r2SCAN+U run on Eu3Ti2O5 (Immm) finished: ΔE_f = -2.95 eV atom⁻¹
DFT-r2SCAN run on cubic Ti₆PtGa (Pm3̄) finished: electric field gradient (EFG) V_zz at titanium nuclei = -3.97 ×10²¹ V/m², asymmetry parameter of the electric field gradient at Ti = 0.87, magnitude of e²qQ/h at the Ti site = 23.7 MHz, highest pure quadrupole resonance frequency of titanium = 4.66 MHz, electric field gradient (EFG) V_zz at platinum nuclei = 0.00 ×10²¹ V/m², electric field gradient (EFG) V_zz at gallium nuclei = 0.00 ×10²¹ V/m²
DFT-r2SCAN run on tetragonal Ti₂Fe₂CoRhGa₂ (P4̄m2) finished: shear elastic modulus = 125 GPa, E = 308 GPa, Poisson's ratio = 0.23, density = 8.44 g cm⁻³, incompressibility K = 190 GPa, universal anisotropy index A^U = 0.05
DFT-r2SCAN run on Li2UZr2S6 (C2/m) finished: volume = 20.7 Å^3/atom
DFT-r2SCAN run on orthorhombic Mn₆Co₅Rh (Immm) finished: average QTAIM atomic volume of Mn = 10.5 Å3, average QTAIM atomic volume of Co = 12.6 Å3, average QTAIM atomic volume of Rh = 16.7 Å3
r2SCAN+rVV10 shifted to the HSE06 gap run on Ba2SrCaTe4 (P2/m) finished: n_b(589 nm) = 2.56, refractive index at 589 nm for light polarized along a = 2.56, index of refraction at 589 nm for light polarized perpendicular to the ab-plane = 2.58
r2SCAN+U run on tetragonal Sr₃Mn₂O₅Cl₂ (I4/mmm) finished: magnetic moment per atom = 0.67 Bohr magnetons per atom
DFT-r2SCAN run on hexagonal Mg₂Fe₃Ge (P6₃/mmc) finished: interband ε_2 at 3 eV = 16, interband ε_2 at 5 eV = 9.6
r2SCAN+rVV10 run on rhombohedral Ba₂NiGe (R3m) finished: bulk modulus = 18 GPa
r2SCAN+rVV10 run on C16H13BrO2S (P-1) finished: electric field gradient (EFG) V_zz at sulfur nuclei = -19.5 ×10²¹ V/m², asymmetry parameter of the electric field gradient at S = 0.20, magnitude of e²qQ/h at the S site = 32.6 MHz, highest pure quadrupole resonance frequency of sulfur = 16.4 MHz, electric field gradient (EFG) V_zz at bromine nuclei = 73.7 ×10²¹ V/m², asymmetry parameter of the electric field gradient at Br = 0.13
DFT-r2SCAN run on tetragonal BaV₂P₂ (I4/mmm) finished: electric field gradient (EFG) V_zz at barium nuclei = -12.9 ×10²¹ V/m², asymmetry parameter of the electric field gradient at Ba = 0.05, magnitude of e²qQ/h at the Ba site = 73.7 MHz, highest pure quadrupole resonance frequency of barium = 36.9 MHz, electric field gradient (EFG) V_zz at vanadium nuclei = 1.88 ×10²¹ V/m², asymmetry parameter of the electric field gradient at V = 0.62
DFT-r2SCAN run on tetragonal Sc₃TiPd₄ (I4/mmm) finished: bulk modulus = 127 GPa
r2SCAN with spin–orbit coupling run on PbSiSe3 (C2/m) finished: r2SCAN+SOC band gap = 1.62 eV
DFT-r2SCAN run on trigonal Mg₆Rh₂Pt (P3̄m1) finished: bulk modulus = 86 GPa
DFT-r2SCAN run on tetragonal LaRhGe₂Si (I4mm) finished: average QTAIM atomic volume of La = 21.2 Å3, average QTAIM atomic volume of Rh = 20.5 Å3, average QTAIM atomic volume of Ge = 18.1 Å3, average QTAIM atomic volume of Si = 18.1 Å3
DFT-r2SCAN run on tetragonal BaMg₂RhZn (P4/mmm) finished: Ba 5p electron count per atom (filled states) = 6.0, DOS-weighted average of E − E_F over occupied Ba 5p states = -14.29 eV, Rh 4d electron count per atom (filled states) = 9.1, DOS-weighted average of E − E_F over occupied Rh 4d states = -2.24 eV, Zn 3d electron count per atom (filled states) = 10, DOS-weighted average of E − E_F over occupied Zn 3d states = -6.85 eV